Calculated properties

Formula, System, Method, Remark, "Infrared intensity (per cell, summed over both in-plane directions) [km/mol]"
α-cristobalite SiO2(101) with 4.9 single silanols per nm², "band of the Si-O stretch of O bonded to Ga and Si (mixed with the Ga-O stretch of O bonded to Ga and Si; one mode per cell) at the reacting site before the step Ga-O-H* + HfCl4 → Ga-O-HfCl3* + HCl (earlier: GaMe3 binds at O-H and loses Me as CH4, then H2O replaces the grafted group's Me with OH, releasing CH4 (twice)), 1.6 nm² cell", PBEsol, "not checked against measurements; another conformer than in r2SCAN+rVV10; rough, from few k-points", 190